crystal  case  functional  remark  isotropic ⁶⁹Ga hyperfine coupling a [MHz]  axial ⁶⁹Ga hyperfine coupling b (A∥ = a + 2b) [MHz]
wurtzite GaN  Fe-Si pair (FeGa–SiGa), charge +1, spin 5/2, about C1 symmetry, nucleus: Ga with 4 N at 1.94 to 1.96 Å, 3.19 Å from the atom with the most spin  r²SCAN on HSE06 geometries  the isotropic part lacks core polarization; in a test radical the isotropic part was over 25% off the all-electron value  7.57  1.13